Computed values

With DFT (PBEsol), we obtain for tetragonal ordered Al₀.₅In₀.₅ (P4/mmm) an electronic DOS in a window of about ±0.4 eV centered on the Fermi energy of 0.437 states/eV per atom, a highest zone-center phonon frequency of the computed cell of 191.6 cm⁻¹, a Drude plasma energy ħω_p averaged over directions of 11.89 eV, an unscreened plasma energy in the basal plane of 11.41 eV, a c-axis Drude plasma frequency of 12.81 eV and an orientationally averaged ρλ figure of merit of 5.751 10⁻¹⁶ Ω m². With DFT (PBEsol), we obtain for O-site F (next to 2 Re) in tetragonal ReMoO₆ (P4mm) (4.17% F-doped) an electronic DOS in a window of about ±0.4 eV centered on the Fermi energy of 0.203 states/eV per atom. Calculations on L12 Co₃Pd with DFT (PBE) yield an electronic DOS in a window of about ±0.4 eV centered on the Fermi energy of 1.031 states/eV per atom, a spin polarization near E_F of -72.37 % and a largest local spin magnetic moment μ_spin of 1.727 Bohr magnetons. Calculations on orthorhombic RhCuAl₂ (Pmm2) with SCAN yield an electronic DOS in a window of about ±0.4 eV centered on the Fermi energy of 0.284 states/eV per atom. With r2SCAN meta-GGA, we obtain for BaSrSb6 (P4/mmm) (remark: doubtful) an electronic DOS in a window of about ±0.4 eV centered on the Fermi energy of 0.567 states/eV per atom. With DFT (PBEsol), we obtain for a neutral Co-on-Pt antisite in orthorhombic RuCo₂PtAl₄ (Cmmm) (-1.5% biaxial strain in the (001) plane ({100} in the parent tetragonal cell), 32-atom supercell) an electronic DOS in a window of about ±0.4 eV centered on the Fermi energy of 0.375 states/eV per atom. With DFT (PBEsol), we obtain for Ta4W2CN5 (Pm) an electronic DOS in a window of about ±0.4 eV centered on the Fermi energy of 0.322 states/eV per atom. Calculations on Al-site Cd (next to 6 Al, 2 Ir and 6 Pt) in orthorhombic IrPt₂NiAl₄ (Pmm2) (25% Cd-doped) with DFT (PBE) yield an electronic DOS in a window of about ±0.4 eV centered on the Fermi energy of 0.351 states/eV per atom.